Calculated properties

When Al-site Zn next to O-site N in alpha-Al₂O₃ (charge 0, spin 1, about C1 symmetry, nucleus: Al with 5 O at 1.84 to 1.97 Å and 1 N at 1.90 Å, 1.9 Å from the atom with the most spin) is calculated with PBEsol on HSE06 geometries (remark: the isotropic part lacks core polarization), the isotropic hyperfine parameter a for ²⁷Al is -20.3 MHz and the ²⁷Al dipolar hyperfine coupling b (A_∥ = a_iso + 2b) is 0.98 MHz.
When Al-site Y next to Al-site Sc in Al1 N1 (charge -1, spin 1/2, about C1 symmetry, nucleus: Al with 4 N at 1.86 to 1.93 Å, 3.04 Å from the atom with the most spin) is calculated with DFT-HSE06 (remark: the isotropic part lacks core polarization), the isotropic hyperfine parameter a for ²⁷Al is 10.1 MHz and the ²⁷Al dipolar hyperfine coupling b (A_∥ = a_iso + 2b) is 7.04 MHz.